* GaSb (F-43m), Fe on Ga's site at the intrinsic stacking fault on (111), charge 0: r2SCAN meta-GGA Bader charge of Fe at the site nearest the fault plane 0.56 e, d_min(Fe–X) at the site nearest the fault plane, X = any neighboring atom 2.619 angstrom, Q_Bader(Fe), far from the fault 0.55 e, dNN(Fe) far from the fault 2.619 angstrom, relaxation volume at a bulk-like site far from the fault plane -1.8 Å^3